First-principles data

[r2SCAN+rVV10 with HSE06 band edges] NiSi2 (110) deposited on Sb2S3 (101) (remark: this method failed a lab check: a barrier's change between two metals on one substrate): electron barrier height = 0.33 eV, hole barrier height = 1.46 eV
[r2SCAN] Zr3W–a-ZrO2 interface (remark: a learned potential made the glass): work function of the separated electrode = 3.470 eV, work of separation with slabs frozen at the interface geometry = 3.906 J m⁻²
[r2SCAN] V on amorphous ZrO2 (remark: a learned potential made the glass): work function of the separated electrode = 3.952 eV, work of separation with slabs frozen at the interface geometry = 3.978 J m⁻²
[r2SCAN+rVV10 with HSE06 band edges] Ni3P (110) deposited on GaSb (110) (remark: this method failed a lab check: a barrier's change between two metals on one substrate): electron barrier height = 0.54 eV, hole barrier height = 0.07 eV
[a dielectric-dependent hybrid with spin–orbit coupling] LaSc0.25In0.75O3/BaSn0.5Ge0.5O3 interface grown on LaSc0.25In0.75O3(001) (remark: this method failed a lab check: barrier for electrons): conduction band offset of BaSn0.5Ge0.5O3 with respect to LaSc0.25In0.75O3 = -4.023 eV
[HSE06] P-4m2 HgCdTe2(112) [zincblende (110)] on I-42d AgInTe2(110), fit 3 (remark: not checked against measurements): valence band offset of HgCdTe2 with respect to AgInTe2 = -0.07 eV, conduction band offset of HgCdTe2 with respect to AgInTe2 = -0.41 eV
[r2SCAN+rVV10] SrZnO2 (100)/AlGa3N4 (010) [wurtzite (11-20)]: work of separation per unit area = 1.27 J m⁻², shortest interfacial contact distance = 1.77 Å, interfacial dipole shift = -2.07 eV
[r2SCAN+rVV10] MgO (100)/InGaO3 (11-20): work of separation per unit area = 1.07 J m⁻², shortest interfacial contact distance = 2.19 Å, interfacial dipole shift = -0.70 eV